[r2SCAN] amorphous phase of In-Ga-Zn-O with 3:1:2 cation stoichiometry, O atom (bonded to 2 In, 1 Ga and 1 Zn; 3.16 Å from the defect) at an O vacancy with one H 2.0 Å away (charge -1; as H on metal; the missing O was bonded to 3 In; the metals nearest to the vacant site are In at 1.7 Å, In at 1.7 Å, In at 2.2 Å, Ga at 3.6 Å and Ga at 3.6 Å) (remark: not checked against measurements; a learned potential made the glass; metals trap two of the electrons, and in HSE06 such forms are almost never as stable as charge +1; without the cell's charged background, about 0.2 eV higher per unit of positive charge; with the core hole its sign may differ): initial-state O 1s binding-energy shift (relative to its element's mean in the defect-free film) = -0.10 eV, initial-state O 1s binding-energy shift (relative to the same atom without the defect) = -0.21 eV
[r2SCAN] amorphous In-Ga mixed oxide with a molar In-to-Ga ratio of 3:1, O atom (bonded to 4 In; to 3 In without the defect; 3.99 Å from the defect) at interstitial H (charge -1; as a hydroxyl; nearest metals In at 2.5 Å, In at 2.6 Å, In at 2.8 Å, In at 3.0 Å and In at 3.3 Å) (remark: not checked against measurements; a learned potential made the glass; it may ionize in a larger cell; metals trap two of the electrons, and in HSE06 such forms are almost never as stable as charge +1; without the cell's charged background, about 0.2 eV higher per unit of positive charge; with the core hole its sign may differ): initial-state O 1s binding-energy shift (relative to its element's mean in the defect-free film) = -0.28 eV, initial-state O 1s binding-energy shift (relative to the same atom without the defect) = -0.12 eV
[r2SCAN] amorphous In-Ga-Zn oxide (In:Ga:Zn = 5:1:6), O atom (bonded to 3 In and 1 Zn; 3.95 Å from the defect) at an O vacancy holding two H (charge +2; as one H on metal and a hydroxyl; the missing O was bonded to 4 Zn; nearest metals Zn at 1.9 Å, Zn at 1.9 Å, Zn at 2.0 Å, Zn at 2.0 Å and Ga at 3.6 Å) (remark: not checked against measurements; a learned potential made the glass; without the cell's charged background, about 0.2 eV higher per unit of positive charge; with the core hole its sign may differ): initial-state O 1s binding-energy shift (relative to its element's mean in the defect-free film) = -0.32 eV, initial-state O 1s binding-energy shift (relative to the same atom without the defect) = 0.05 eV
[r2SCAN] amorphous phase of In-Ga-Zn-O with 2:3:1 cation stoichiometry, O atom (bonded to 1 In, 1 Ga and 1 Zn; 3.18 Å from the defect) at interstitial H (charge -1; as a hydroxyl; nearest metals Ga at 2.3 Å, Ga at 2.3 Å, Ga at 2.7 Å, In at 2.8 Å and In at 2.9 Å) (remark: not checked against measurements; a learned potential made the glass; metals trap two of the electrons, and in HSE06 such forms are almost never as stable as charge +1; without the cell's charged background, about 0.2 eV higher per unit of positive charge; with the core hole its sign may differ): initial-state O 1s binding-energy shift (relative to its element's mean in the defect-free film) = 0.24 eV, initial-state O 1s binding-energy shift (relative to the same atom without the defect) = 0.02 eV
[r2SCAN] amorphous Ga-Zn mixed oxide with a molar Ga-to-Zn ratio of 1:1, O atom (bonded to 1 Ga and 2 Zn; to 2 Ga and 1 Zn without the defect; 2.36 Å from the defect) at an O vacancy (charge +2; the missing O was bonded to 2 Ga and 1 Zn; nearest metals Ga at 1.6 Å, Ga at 2.0 Å, Zn at 2.0 Å, Zn at 3.0 Å and Zn at 3.4 Å) (remark: not checked against measurements; a learned potential made the glass; includes a lasting rearrangement of the glass; without the cell's charged background, about 0.2 eV higher per unit of positive charge; with the core hole its sign may differ): initial-state O 1s binding-energy shift (relative to its element's mean in the defect-free film) = -0.40 eV, initial-state O 1s binding-energy shift (relative to the same atom without the defect) = -0.04 eV
[r2SCAN] amorphous In2O3, O atom (bonded to 3 In; 3.06 Å from the defect) at an O vacancy (charge +2; the missing O was bonded to 3 In; nearest metals In at 2.3 Å, In at 2.3 Å, In at 2.6 Å, In at 3.0 Å and In at 3.5 Å) (remark: not checked against measurements; a learned potential made the glass; includes a lasting rearrangement of the glass; without the cell's charged background, about 0.2 eV higher per unit of positive charge; with the core hole its sign may differ): initial-state O 1s binding-energy shift (relative to its element's mean in the defect-free film) = 0.04 eV, initial-state O 1s binding-energy shift (relative to the same atom without the defect) = 0.16 eV
[r2SCAN] amorphous phase of In-Ga-Zn-O with 1:1:2 cation stoichiometry, O atom (bonded to 1 Ga and 2 Zn; 2.69 Å from the defect) at an O vacancy holding one H (charge -1; as H on metal; the missing O was bonded to 1 In, 1 Ga and 2 Zn; nearest metals In at 1.6 Å, Ga at 1.6 Å, Zn at 2.5 Å, Ga at 2.9 Å and Zn at 2.9 Å) (remark: not checked against measurements; a learned potential made the glass; metals trap two of the electrons, and in HSE06 such forms are almost never as stable as charge +1; without the cell's charged background, about 0.2 eV higher per unit of positive charge; with the core hole its sign may differ): initial-state O 1s binding-energy shift (relative to its element's mean in the defect-free film) = -0.43 eV, initial-state O 1s binding-energy shift (relative to the same atom without the defect) = -0.15 eV
[r2SCAN] amorphous phase of In-Ga-Zn-O with 1:3:6 cation stoichiometry, O atom (neighbours Ga at 1.82 Å (which has 4 O), Ga at 1.84 Å (4 O), Zn at 1.97 Å (4 O)), sample 6, generated by quenching, no defect introduced (remark: not checked against measurements; a learned potential made the glass): initial-state O 1s binding-energy shift (relative to its element's mean in the defect-free film) = 0.43 eV
[r2SCAN] amorphous In-Ga mixed oxide with a molar In-to-Ga ratio of 2:1, O atom (bonded to 2 In and 1 Ga; 3.90 Å from the defect) at an O vacancy (charge +2; the missing O was bonded to 4 In; nearest metals In at 2.2 Å, In at 2.4 Å, In at 2.6 Å, In at 2.7 Å and In at 3.5 Å) (remark: not checked against measurements; a learned potential made the glass; without the cell's charged background, about 0.2 eV higher per unit of positive charge; with the core hole its sign may differ): initial-state O 1s binding-energy shift (relative to its element's mean in the defect-free film) = -0.51 eV, initial-state O 1s binding-energy shift (relative to the same atom without the defect) = 0.07 eV
[r2SCAN] amorphous In-Ga mixed oxide with a molar In-to-Ga ratio of 1:5, O atom (neighbours Ga at 1.85 Å (which has 4 O), Ga at 1.87 Å (4 O), Ga at 2.04 Å (5 O); 2.33 Å from the defect) at interstitial H (charge -1; as H on metal; nearest metals Ga at 1.5 Å, Ga at 2.7 Å, Ga at 2.9 Å, In at 3.2 Å and Ga at 3.3 Å) (remark: not checked against measurements; a learned potential made the glass; usually not the lowest form at this charge; includes a lasting rearrangement of the glass; without the cell's charged background, about 0.2 eV higher per unit of positive charge; with the core hole its sign may differ): initial-state O 1s binding-energy shift (relative to its element's mean in the defect-free film) = -0.13 eV, initial-state O 1s binding-energy shift (relative to the same atom without the defect) = -0.73 eV
[r2SCAN] amorphous phase of In-Ga-Zn-O with 3:2:1 cation stoichiometry, O atom (neighbours Ga at 1.93 Å (which has 4 O), Ga at 1.99 Å (5 O), Zn at 2.06 Å (4 O), In at 2.29 Å (6 O); 2.32 Å from the defect) at an O vacancy with one H 6.8 Å away (charge +1; as H on metal; the missing O was bonded to 2 In, 1 Ga and 1 Zn; the metals nearest to the vacant site are Zn at 1.9 Å, In at 1.9 Å, Ga at 2.3 Å, In at 2.5 Å and In at 3.4 Å) (remark: not checked against measurements; a learned potential made the glass; includes a lasting rearrangement of the glass; without the cell's charged background, about 0.2 eV higher per unit of positive charge; with the core hole its sign may differ): initial-state O 1s binding-energy shift (relative to its element's mean in the defect-free film) = 0.89 eV, initial-state O 1s binding-energy shift (relative to the same atom without the defect) = 0.93 eV
[r2SCAN] amorphous phase of In-Ga-Zn-O with 1:4:1 cation stoichiometry, O atom (bonded to 3 In and 1 Ga; 3.69 Å from the defect) at an O vacancy (charge +2; the missing O was bonded to 1 In, 2 Ga and 1 Zn; nearest metals In at 2.4 Å, Ga at 2.5 Å, Zn at 2.7 Å, Ga at 2.8 Å and Zn at 3.2 Å) (remark: not checked against measurements; a learned potential made the glass; includes a lasting rearrangement of the glass; without the cell's charged background, about 0.2 eV higher per unit of positive charge; with the core hole its sign may differ): initial-state O 1s binding-energy shift (relative to its element's mean in the defect-free film) = -0.22 eV, initial-state O 1s binding-energy shift (relative to the same atom without the defect) = -0.19 eV
[r2SCAN] amorphous Ga2O3, O atom (bonded to 3 Ga; 2.74 Å from the defect) at interstitial H (charge -1; as a hydroxyl; nearest metals Ga at 2.4 Å, Ga at 2.6 Å, Ga at 3.0 Å, Ga at 3.4 Å and Ga at 3.4 Å) (remark: not checked against measurements; a learned potential made the glass; metals trap two of the electrons; includes a lasting rearrangement of the glass; without the cell's charged background, about 0.2 eV higher per unit of positive charge; with the core hole its sign may differ): initial-state O 1s binding-energy shift (relative to its element's mean in the defect-free film) = 0.11 eV, initial-state O 1s binding-energy shift (relative to the same atom without the defect) = -0.07 eV
[r2SCAN] amorphous In-Zn oxide (In:Zn = 2:1), O atom (bonded to 4 In; 3.62 Å from the defect) at an O vacancy holding one H (charge +1; as H on metal; the missing O was bonded to 2 In and 1 Zn; nearest metals Zn at 1.8 Å, In at 2.1 Å, In at 2.6 Å, In at 3.7 Å and Zn at 3.8 Å) (remark: not checked against measurements; a learned potential made the glass; includes a lasting rearrangement of the glass; without the cell's charged background, about 0.2 eV higher per unit of positive charge; with the core hole its sign may differ): initial-state O 1s binding-energy shift (relative to its element's mean in the defect-free film) = 0.33 eV, initial-state O 1s binding-energy shift (relative to the same atom without the defect) = 0.21 eV
[r2SCAN] amorphous Ga-Zn mixed oxide with a molar Ga-to-Zn ratio of 1:5, O atom (bonded to 4 Zn; 2.90 Å from the defect) at an O vacancy holding one H (charge -1; as H on metal; the missing O was bonded to 1 Ga and 3 Zn; nearest metals Ga at 1.7 Å, Zn at 1.8 Å, Zn at 2.3 Å, Zn at 2.6 Å and Zn at 3.1 Å) (remark: not checked against measurements; a learned potential made the glass; it may ionize in a larger cell; metals trap two of the electrons, and in HSE06 such forms are almost never as stable as charge +1; without the cell's charged background, about 0.2 eV higher per unit of positive charge; with the core hole its sign may differ): initial-state O 1s binding-energy shift (relative to its element's mean in the defect-free film) = -0.09 eV, initial-state O 1s binding-energy shift (relative to the same atom without the defect) = -0.16 eV
[r2SCAN] amorphous In-Ga mixed oxide with a molar In-to-Ga ratio of 1:1, O atom (bonded to 2 In and 2 Ga; 2.91 Å from the defect) at interstitial H (charge +1; as a hydroxyl; nearest metals Ga at 2.5 Å, In at 2.6 Å, In at 2.9 Å, Ga at 3.1 Å and Ga at 3.2 Å) (remark: not checked against measurements; a learned potential made the glass; without the cell's charged background, about 0.2 eV higher per unit of positive charge; with the core hole its sign may differ): initial-state O 1s binding-energy shift (relative to its element's mean in the defect-free film) = -0.14 eV, initial-state O 1s binding-energy shift (relative to the same atom without the defect) = 0.26 eV
[r2SCAN] amorphous Ga-Zn mixed oxide with a molar Ga-to-Zn ratio of 2:1, O atom (bonded to 3 Ga; 2.68 Å from the defect) at an O vacancy with one H 2.6 Å away (charge -1; as H on metal; the missing O was bonded to 3 Ga; the metals nearest to the vacant site are Ga at 1.4 Å, Ga at 1.6 Å, Ga at 2.2 Å, Ga at 3.4 Å and Zn at 3.4 Å) (remark: not checked against measurements; a learned potential made the glass; metals trap two of the electrons; without the cell's charged background, about 0.2 eV higher per unit of positive charge; with the core hole its sign may differ): initial-state O 1s binding-energy shift (relative to its element's mean in the defect-free film) = -0.20 eV, initial-state O 1s binding-energy shift (relative to the same atom without the defect) = -0.18 eV
[r2SCAN] amorphous In-Ga-Zn oxide (In:Ga:Zn = 4:1:1), O atom (bonded to 4 In; 3.75 Å from the defect) at interstitial H (charge +1; as a hydroxyl; nearest metals Ga at 2.6 Å, In at 2.6 Å, In at 2.8 Å, In at 3.0 Å and In at 3.3 Å) (remark: not checked against measurements; a learned potential made the glass; the structure isn't a minimum in HSE06; includes a lasting rearrangement of the glass; without the cell's charged background, about 0.2 eV higher per unit of positive charge; with the core hole its sign may differ): initial-state O 1s binding-energy shift (relative to its element's mean in the defect-free film) = 0.21 eV, initial-state O 1s binding-energy shift (relative to the same atom without the defect) = 0.07 eV
[r2SCAN] amorphous phase of In-Ga-Zn-O with 10:1:1 cation stoichiometry, O atom (bonded to 3 In; 3.27 Å from the defect) at an O vacancy (charge +2; the missing O was bonded to 2 In and 2 Zn; nearest metals Zn at 2.2 Å, In at 2.3 Å, In at 2.5 Å, Zn at 2.5 Å and In at 3.4 Å) (remark: not checked against measurements; a learned potential made the glass; without the cell's charged background, about 0.2 eV higher per unit of positive charge; with the core hole its sign may differ): initial-state O 1s binding-energy shift (relative to its element's mean in the defect-free film) = -0.22 eV, initial-state O 1s binding-energy shift (relative to the same atom without the defect) = 0.06 eV
[r2SCAN] amorphous In-Zn oxide (In:Zn = 5:1), O atom (bonded to 1 In and 3 Zn; 2.87 Å from the defect) at an O vacancy holding two H (charge 0; as two H on metals; the missing O was bonded to 2 In and 1 Zn; nearest metals Zn at 1.9 Å, In at 2.2 Å, In at 2.4 Å, Zn at 3.2 Å and In at 3.4 Å) (remark: not checked against measurements; a learned potential made the glass; the structure isn't a minimum in HSE06; with the core hole its sign may differ): initial-state O 1s binding-energy shift (relative to its element's mean in the defect-free film) = 0.42 eV, initial-state O 1s binding-energy shift (relative to the same atom without the defect) = 0.15 eV
[r2SCAN] amorphous In-Ga mixed oxide with a molar In-to-Ga ratio of 1:2, O atom (bonded to 2 In and 1 Ga; 3.69 Å from the defect) at an O vacancy holding one H (charge +1; as H on metal; the missing O was bonded to 2 In and 1 Ga; nearest metals Ga at 1.7 Å, In at 2.1 Å, In at 2.3 Å, Ga at 3.4 Å and Ga at 3.5 Å) (remark: not checked against measurements; a learned potential made the glass; without the cell's charged background, about 0.2 eV higher per unit of positive charge; with the core hole its sign may differ): initial-state O 1s binding-energy shift (relative to its element's mean in the defect-free film) = -0.56 eV, initial-state O 1s binding-energy shift (relative to the same atom without the defect) = 0.08 eV
[r2SCAN] amorphous Ga-Zn mixed oxide with a molar Ga-to-Zn ratio of 1:2, O atom (bonded to 2 Ga and 1 Zn; to 2 Ga and 2 Zn without the defect; 3.00 Å from the defect) at an O vacancy with one H 3.9 Å away (charge -1; as H on metal; the missing O was bonded to 1 Ga and 3 Zn; the metals nearest to the vacant site are Zn at 1.5 Å, Zn at 1.6 Å, Zn at 1.8 Å, Zn at 2.0 Å and Zn at 3.3 Å) (remark: not checked against measurements; a learned potential made the glass; metals trap two of the electrons, and in HSE06 such forms are almost never as stable as charge +1; without the cell's charged background, about 0.2 eV higher per unit of positive charge; with the core hole its sign may differ): initial-state O 1s binding-energy shift (relative to its element's mean in the defect-free film) = 0.25 eV, initial-state O 1s binding-energy shift (relative to the same atom without the defect) = -0.39 eV
[r2SCAN] amorphous In-Zn mixed oxide with a molar In-to-Zn ratio of 1:2, O atom (bonded to 2 In and 2 Zn; 2.77 Å from the defect) at interstitial H (charge -1; as a hydroxyl; nearest metals Zn at 2.5 Å, Zn at 2.5 Å, In at 2.7 Å, In at 2.9 Å and Zn at 3.0 Å) (remark: not checked against measurements; a learned potential made the glass; it may ionize in a larger cell; metals trap two of the electrons, and in HSE06 such forms are almost never as stable as charge +1; includes a lasting rearrangement of the glass; without the cell's charged background, about 0.2 eV higher per unit of positive charge; with the core hole its sign may differ): initial-state O 1s binding-energy shift (relative to its element's mean in the defect-free film) = -0.23 eV, initial-state O 1s binding-energy shift (relative to the same atom without the defect) = -0.11 eV
[r2SCAN] amorphous In-Ga-Zn oxide (In:Ga:Zn = 5:1:3), O atom (neighbours Zn at 1.97 Å (which has 5 O), In at 2.12 Å (5 O), In at 2.14 Å (5 O), Zn at 2.27 Å (5 O)), defect-free, quenched sample 6 (remark: not checked against measurements; a learned potential made the glass): initial-state O 1s binding-energy shift (relative to its element's mean in the defect-free film) = -0.09 eV